Calculated properties

According to r2SCAN-L, TiSi3C4 [Pmm2, #25] has a formation energy of -0.21 eV atom⁻¹.

At the SevenNet-l3i5 (machine-learned potential) level, YAuSi [P-6m2] shows a formation energy of -0.81 eV atom⁻¹.

According to PET-OMat-S (machine-learned potential), SrSn2Ge2 [P-3m1, #164] has a formation energy of -0.29 eV atom⁻¹.

According to LDA, Ba3Tl2O6 [I4/mmm, #139] (remark: doubtful: it includes the strain energy of another functional's geometry) has a formation energy of -2.10 eV atom⁻¹.